Computed values

crystal & symmetry & case & functional & remark & result \\
\hline
bare RuAl(110) & - & C atom (bonded to H and 2 C, and to Ru and Al of the surface; one of 2 alike) of intact adsorbed (benzene)(1,3-cyclohexadiene)ruthenium, coverage 1.00 per nm² & r2SCAN ΔSCF on r2SCAN+rVV10 geometries & not checked against measurements; partly dissociated, with a bond stretched by over 18%; at best metastable, as a reacted form is lower & core-level C 1s binding-energy shift (relative to C bonded to H, 2 C and Ru in gaseous Ru(C6H6)(chd), 1.41, 1.42 and 2.24 Å from its heavy neighbours, after adding the adsorbate-free surface's work function) -1.17 eV; initial-state part of the C 1s shift (relative to C bonded to H, 2 C and Ru in gaseous Ru(C6H6)(chd), 1.41, 1.42 and 2.24 Å from its heavy neighbours, after adding the adsorbate-free surface's work function) 1.20 eV; final-state (screening) part of the C 1s shift (relative to C bonded to H, 2 C and Ru in gaseous Ru(C6H6)(chd), 1.41, 1.42 and 2.24 Å from its heavy neighbours, after adding the adsorbate-free surface's work function) -2.37 eV \\
NH$_3$* on O-precovered Ru(0001), 7.9 O nm⁻² & - & 1.02 nm² of surface per periodic cell & r2SCAN+rVV10//rev-vdW-DF2 & the same calculation in rev-vdW-DF2 missed its lab check on clean surfaces & adsorption energy (negative values indicate binding) -1.60 eV; change in adsorption energy relative to the clean surface (positive = weaker binding) -0.30 eV \\
GaAs & F-43m & B on Ga's site at the extrinsic stacking fault on (111), charge 0 & r2SCAN (VASP) & - & Bader charge of B at the site nearest the fault plane 0.2 e; minimum B–As separation for the site nearest the fault plane 2.171 Å; distance of the B atom from its nominal position when occupying the site nearest the fault plane 0.00 Å; Bader charge of B far from the fault 0.2 e; smallest boron–arsenic separation well away from the fault 2.173 Å; B off-site displacement (far from the fault plane) 0.00 Å \\
dimerized (100) surface of Si$_{0.5}$Ge$_{0.5}$ with (2×1) periodicity and one hydrogen atom adsorbed on each dimer atom & - & surface Ge atom (bonded to H and 2 Ge, and to Zn of the adsorbate; 0.2 Å above the adsorbate-free surface's top heavy atom) beside reacted ZnEt2 (split into C2H5Zn (on Ge) and C2H5 (on Si)), 0.82 nm⁻² coverage & r2SCAN+rVV10 & one random arrangement of the alloy; other products may be lower & internuclear distance of the germanium-hydrogen bond 1.55 Å; interatomic distance between bonded Ge atoms 2.45 Å; bond length between surface Ge and adsorbate Zn 2.36 Å \\
bare Rh(111) & - & C atom (bonded to 3 H and N; one of 8 alike) of intact adsorbed Sn(NMe2)4, coverage 1.01 per nm² & PBEsol ΔSCF on r2SCAN+rVV10 geometries & not checked against measurements; partly dissociated, with a bond stretched by over 18%; at best metastable, as a reacted form is lower; the hole is probably overscreened in this small cell; a charge-transfer final state, so the main line may lie higher & C 1s core-electron binding energy shift (ΔCEBE) relative to C attached to 3 H and one N in gaseous TDMASn, corrected by adding the work function of the surface without adsorbates -0.50 eV \\
gaseous c-C3H6⁺ & - & doublet, cation of: cyclopropane & ωB97X-D3(BJ) & - & lowest CH$_2$ Hirshfeld group charge 0.23 e; maximum Hirshfeld partial charge among the CH$_2$ groups 0.38 e; lowest net spin N$_α$ − N$_β$ on one CH$_2$ group (Hirshfeld partitioning) 0.12; Hirshfeld spin pop. per CH$_2$ group (max) 0.44 \\
an isolated pair of neutral Xe and Os atoms & - & lowest electronic state found, head-on collision, by centre-of-mass energy & scalar-relativistic PBE0 & not checked against measurements; lacks spin-orbit coupling, which matters here & r$_{min}$(E = 1 eV) 2.434 Å; r$_{min}$(E = 3 eV) 2.107 Å; r$_{min}$(E = 10 eV) 1.831 Å; r$_{min}$(E = 30 eV) 1.569 Å; r$_{min}$(E = 100 eV) 1.280 Å \\
Sb substituting for one Si atom in the outermost atomic layer of Si-terminated NbSi$_2$(10$\bar{1}$2) & - & - & rev-vdW-DF2 & this method missed its lab check on pure metals & E$_{subst}$ for Sb replacing Si, with μ(Sb) = E(SbH$_3$, gas) − (3/2)E(H$_2$, gas) and μ(Si) = E(solid Si) per atom -2.08 eV; segregation energy E$_{seg}$ with respect to the same type of site at a depth of 4.1 Å (negative if this site is favoured) -1.96 eV \\
bare Mo(110) & - & reaction PhCOOH → C7H5O2* + H* (by O-H scission; PhCOOH = benzoic acid), 1.12 nm² cell, gas at 10 Pa & transition-state theory on r2SCAN+rVV10 & this method missed its lab check on sticking probabilities & common logarithm of the net per-site reaction rate in s⁻¹ at 150 °C, competition from other reactions ignored 4.4; common logarithm of the net per-site reaction rate in s⁻¹ at 250 °C, competition from other reactions ignored 4.3; common logarithm of the net per-site reaction rate in s⁻¹ at 350 °C, competition from other reactions ignored 4.3; common logarithm of the net per-site reaction rate in s⁻¹ at 450 °C, competition from other reactions ignored 4.2 \\
hydroxylated m-HfO$_2$($\bar{1}$11) with singly coordinated and bridging OH at 2.3 and 2.3 per nm² respectively, after HF adsorption of 4.6 per nm² & - & simulation cell with a 1.31 nm² cross-section parallel to the surface & r2SCAN+rVV10 & a rebuilt layer, which a real surface needn't reach; from a provisional projection & baseline mean ICOHP per surviving Hf–O back bond, prior to modification, surface Hf that goes on to bond 1 added F -4.44 eV; final-state average ICOHP of the unbroken back bonds to O of surface Hf atoms having 1 added F neighbours -4.50 eV \\
H-covered 2×2 GaN(0001) with adsorbed N adatoms & - & neutral Mg atom on Ga's site, cell cross-section 1.05 nm² parallel to the surface & r2SCAN+rVV10 & this method missed its lab check; the polar slab has an unscreened field & E$_{seg}$ (atomic layer 5 → 3, negative if favorable) -0.54 eV \\
sphalerite-type AlN with Lu occupying 8.33% of the cation sublattice & - & σ = 0, single SQS configuration, Al$_{44}$Lu$_4$N$_{48}$ & HSE06 on r2SCAN+rVV10 geometries & not checked against measurements & ΔE$_v$ relative to wurtzite (anion alignment) -0.13 eV; conduction band minimum relative to that of the wurtzite phase, anion-aligned -0.98 eV \\
InAs (F-43m) with 6.25% of the In atoms replaced by Al (1.1×10²¹ cm⁻³) & - & periodically repeated neutral impurity, at the pure host's r2SCAN+rVV10 lattice constants, SOC not included & r²SCAN & not checked against measurements & rms electron–defect scattering matrix element of the dopant multiplied by supercell volume Ω, for q = 1.03 Å⁻¹ at 1.19 eV from the conduction band edge 16 eV Å³ \\
clean Co(0001) surface & - & MoO2Cl2 adsorbed on a full inhibitor layer of ethanol (bound by EtOH → C2H5O* + ½ H2; 5.4 per nm²), cell footprint 1.47 nm² & r2SCAN+rVV10 & not checked against measurements; it binds more strongly between the inhibitors; the adsorbed precursor is ionized, so this holds only at about one per cell & E$_{ads}$ of the molecule (negative = bound) -0.82 eV \\
Ge(100)-(2×1), with one H on each dimer atom & - & surface Ge atom (bonded to H and 3 Ge; level with the surface's top heavy atom; one of 8 alike) & HSE06 ΔSCF on r2SCAN+rVV10 geometries & a 3p hole stands in for the 3d one & germanium 3d5/2 ionisation energy referred to the vacuum level and calibrated against one measured line 33.86 eV; ΔBE(Ge 3d5/2) vs. the substrate peak 0.15 eV \\
two-atom system of uncharged V and Hg in free space & - & lowest electronic state found, unrestricted calculation & scalar-relativistic r2SCAN & - & ⟨S²⟩ at 2.2 Å 8.76; ⟨S²⟩ at 2.4 Å 8.76; ⟨S²⟩ at 2.6 Å 8.76 \\